First-principles data

According to ωB97M-V/SMD//B3LYP-D4, the first intermediate in the aqueous cleavage of the Si-As bond of SiH2(OH)-AsH2 (a cluster model of arsenic-doped silicon) by HF with H3O⁺ (3 further explicit waters, etchant at 1 mol/L, its parts already together, associative path; at this point: adduct) has a Si-As Wiberg bond order (bond to the leaving group) of 0.96, an intrinsic atomic orbital charge on the central Si of 1.02 e, an intrinsic atomic orbital charge on the leaving As of -0.09 e and a Si-F Wiberg bond order (new bond) of 0.52.